* YSc(BO3)2 (R-3): DFT-HSE06 calculated bandgap energy 6.61 eV
* CN (No. 58): DFT-HSE06 calculated bandgap energy 5.22 eV
* Ag3P2S8 (P-3m1): DFT-HSE06 calculated bandgap energy 0.48 eV
* La₇Sb (No. 225): DFT-r2SCAN calculated bandgap energy 0.00 eV
* BaCmSi4N7 (P63mc): DFT-HSE06 calculated bandgap energy 3.81 eV
* F₆PaSr (No. 225): DFT-r2SCAN calculated bandgap energy 1.90 eV
* Sr2CeF8 (I-42m): DFT-HSE06 calculated bandgap energy 4.97 eV
* Ba₅I₄Sn (No. 87): DFT-HSE06 calculated bandgap energy 0.00 eV